PET-OMat-S (machine-learned potential) run on Ga3NP2 (I-4m2) finished: volume = 17.5 Å³/atom
r2SCAN+SOC run on Sr2Au3AgGa4 (C222) finished: density of states within about 0.4 eV of the Fermi level = 0.430 states/eV per atom
DFT (PBEsol) run on BaPtAuBiSb (P21/m) finished: reflectance at 589 nm = 48.86 %, refractive index at 589 nm = 2.945, extinction coefficient at 589 nm = 2.733, refractive index at 193 nm = 1.393, extinction coefficient at 193 nm = 1.984
hybrid DFT (HSE06) run on tantalum vanadium chromium carbide TaVCrC2 (R3m), (11-20) surface, slab thickness = 5.9 Å finished: net moment = 0.45 μB/atom
hybrid DFT (HSE06) run on GaAlPSb (P2/m), neutral Ga on the P site, cell size N_atoms = 32 finished: calculated gap between filled and empty levels = 0.000 eV
TASK run on intermetallic Y3Zn4Al7 (P-1) finished: density of states within about 0.4 eV of the Fermi level = 0.305 states/eV per atom
hybrid DFT (HSE06) run on strontium molybdenum nitride SrMoN3 (P1), vanadium atom occupying a Mo lattice site (site 1 of 2), substituted fraction x = 1/6 finished: lattice constant a = 3.658 Å, lattice constant b = 6.279 Å, lattice constant c = 6.589 Å, mean distance from the doped site to its 5 nearest neighbours = 1.899 Å, change in volume per atom = -0.457 %
DFT (r2SCAN) run on lanthanum tin selenide LaSnSe (I4/mmm), neutral vacancy on the Sn sublattice, 30-atom supercell, elemental reference states finished: defect formation energy = 1.01 eV